DFT results

Formula & Symmetry & Case & Theory & Remark & Result & measured \\
\hline
slab of iridium on rhenium on ruthenium (0001) strained by +1.5% and held at 100 Pa and 150 °C & - & - & our DFT code (PBE) & counted from water less hydrogen & ΔE(O*) 1.31 eV & - \\
HfCu$_{4}$S$_{4}$ & P-42m, #111 & - & HSE06+D3 & - & calculated band gap 2.2 eV & - \\
BiLiRb$_{2}$ & Cmcm, #63 & - & r²SCAN+rVV10 & - & V/N 40 Å³/atom & - \\
PtLa & Pm-3m, #221 & - & r²SCAN+rVV10 & - & heat of formation -1.1 eV atom⁻¹ & PtLa (Cmcm): formation enthalpy -199 kJ/mol (298 K, high temperature calorimetry) \\
defect chalcopyrite Al$_{2}$HgTe$_{4}$ & - & - & vdW-DF3-opt2 & - & magnetization M 0.0 Bohr magnetons per atom & - \\
Cu$_{5}$ThSb & P2$_{1}$/m, #11 & - & r2SCAN meta-GGA & - & calculated band gap 0.0 eV & - \\
Si: silicon with 2 Na and 1 H added, and 1 Si removed, in charge state −1, structure f605ec & - & - & our DFT code (PBEsol) & - & energy relative to the starting structure -0.23 eV & - \\
WC on 1.4 nm HfO2 and 0.4 nm SiO2, oxygen plane with 3 N & - & - & drift-diffusion with the PBEsol barrier (HSE06 oxide band edges) & - & V$_{th}$ 0.149 V; channel sheet charge density 12.7 10¹²/cm² & - \\
20 µm of 2H-AlGa3N4, doped to 2.4e16 cm⁻³ & - & - & Golden-rule ionisation rates on PBE orbitals with energies corrected to HSE06 & - & hole ionisation threshold energy 5.02 eV & - \\
Au on Rh on Pd(111) & - & - & RPBE with the computational hydrogen electrode & - & oxygen reduction overvoltage 0.799 V & - \\
Ni$_{2}$LaGe$_{2}$ (112) surface & I4/mmm, #139 & nonmagnetic calculation & r2SCAN meta-GGA & - & WF 4.0 eV & - \\
TiSi2N4 & P63/mmc & no spin & r²SCAN+rVV10 & - & V/N 10 Å³/atom & - \\
BiAsO$_{4}$ (101) surface & I4$_{1}$/a, #88 & - & band alignment in G0W0 (on r²SCAN's bands) & - & G₀W₀ ionisation potential (IP) 7.55 eV; one-shot GW electron affinity at the most stable facet 2.64 eV & - \\
SbO$_{5}$As & Pnma, #62 & - & r²SCAN+rVV10 & - & highest hole effective mass in any crystal direction 26.77 m₀; energy separation between the highest and second-highest valence bands at the VBM k-point 0.00 eV; minimum CB to CB+1 separation ΔE$_{min}$ around the CBM 1.93 eV; smallest energy separation to the next band among states near the valence band maximum 0.00 eV; energy separation between the CBM and the opposite-spin conduction band edge 0.00 eV; absolute VBM offset between spin channels 0.00 eV & - \\
Pb$_{2}$TlCl$_{7}$ & P2$_{1}$/m, #11 & - & HSE06 hybrid DFT & - & calculated smallest valence-to-conduction band separation at the same k-point 3.08 eV & - \\
4H-SiC with aluminum and nitrogen doping concentrations of 10^20.3 and 10^19.5 cm^-3, respectively, grown at 1800 °C and anion share 1 & - & - & VASP (PBEsol with hybrid band edges) & - & log10 of the hole concentration in cm⁻³ 17.06; acceptor ionization energy 0.354 eV; thermodynamic supersaturation 0.283 eV & - \\